| Formula | System | Functional | Remark | Quadrupole coupling C_Q of ¹⁷O [MHz] |
|---|---|---|---|---|
| amorphous InGaZnO₄ with a low mass density of 5.24 g cm⁻³ | O atom (bonded to 1 Ga and 2 Zn; 3.91 Å from the defect) at interstitial H (charge -1; as a hydroxyl; nearest metals Zn at 2.3 Å, Zn at 2.6 Å, In at 2.9 Å, In at 3.0 Å and In at 3.3 Å) | LAK on r2SCAN geometries | such values missed their lab check; a learned potential made the glass; metals trap two of the electrons, and in HSE06 such forms are almost never as stable as charge +1 | 3.95 |